With r2SCAN+rVV10, we obtain for (Al, Sb) co-doped rutile TiO2 with 4 Al and 4 Sb on Ti sites in 8 formula units (most favorable arrangement found, cell and ions relaxed, space group P-421m, axes referred to ideal rutile, a ≤ b) (remark: not checked against measurements) an a-axis lattice constant of 4.529 angstrom, a lattice parameter b of 4.529 angstrom, a c-axis lattice constant of 2.977 angstrom and a volume per formula unit of 30.53 Å3.

Calculations on wurtzite-structure AlN with 8.33% of its cation sites occupied by B ((0001) film, εxx = εyy = -2%, single SQS cell (Al44B4N48)) with DFT-r2SCAN (remark: not checked against measurements) yield an a-axis lattice constant of 3.003 angstrom and a c-axis lattice parameter of 4.966 angstrom.

Calculations on wurtzite-structure AlN with 41.7% of its cation sites occupied by Lu (fully relaxed Al28Lu20N48 supercell, one special quasi-random structure) with DFT-r2SCAN (remark: not checked against measurements) yield an a-axis lattice constant of 3.371 angstrom and a c-axis lattice parameter of 5.157 angstrom.

Calculations on rock salt ZnO with uncompensated vacancies on 2.08% of the O sites (unstrained Zn48O47 supercell) with DFT (LDA) (remark: not checked against measurements) yield an a-axis lattice constant of 4.210 angstrom.

Calculations on polar orthorhombic (space group No. 29) ZrO2 co-substituted with Y (6.25% of cation sites) and Ce (3.12% of cation sites) plus compensating O-site vacancies (1.56% of O sites) (fully relaxed Zr29Y2CeO63 supercell, one special quasi-random structure) with DFT-HSE06 (remark: not checked against measurements) yield an a-axis lattice constant of 5.282 angstrom, a lattice constant b of 5.086 angstrom and a c-axis lattice parameter of 5.121 angstrom.

Calculations on zb-AlN:Mg,Ta with Mg on 16.7% and Ta on 8.33% of cation sites (fully relaxed Al36Mg8Ta4N48 supercell, one special quasi-random structure) with DFT-PBEsol (remark: not checked against measurements) yield an a-axis lattice constant of 4.469 angstrom.

Calculations on wurtzite AlN alloyed with Ca and Ge at 16.7% and 16.7% of the cation sites, respectively (fully relaxed Al32Ca8Ge8N48 supercell, one special quasi-random structure) with r2SCAN+rVV10 (remark: not checked against measurements) yield an a-axis lattice constant of 3.214 angstrom and a c-axis lattice parameter of 5.138 angstrom.

Calculations on wurtzite AlN with Ca on 8.33% of the cation sites and Hf on 8.33% of the cation sites (stress-free, one quasi-random Al40Ca4Hf4N48 cell) with DFT-PBEsol (remark: not checked against measurements) yield an a-axis lattice constant of 3.210 angstrom and a c-axis lattice parameter of 5.045 angstrom.